Simulation summary

LAK on r²SCAN geometries gives a Zn atom (bonded to 4 O; 2.48 Å from the defect) at interstitial H (charge -1; as a hydroxyl; nearest metals Zn at 2.3 Å, Zn at 2.3 Å, Zn at 2.5 Å, Zn at 2.5 Å and In at 2.6 Å) in amorphous In-Zn oxide (In:Zn = 1:5) (remark: such values missed their lab check; a learned potential made the glass; it may ionize in a larger cell; metals trap two of the electrons, and in HSE06 such forms are almost never as stable as charge +1; the sign means little, as η is near 1) a ⁶⁷Zn C_Q of 17.2 MHz. ωB97M-V//r²SCAN+rVV10 predicts that the etch step (*NH)(*O)2SiF + H2O(g) → (*O)2SiF(OH)···*NH2 (H2O adding across the Si-N back bond; NH in place of one of the site's O neighbours) on α-cristobalite SiO2(101) with 4.9 single silanols per nm² (1.63 nm² cell) (remark: r2SCAN+rVV10 missed its lab check on barriers) has a ΔE‡ relative to the adsorbed state of 1.63 eV, an energy of the TS referenced to the separated reactants of 1.00 eV and an Ea,rev of 1.16 eV.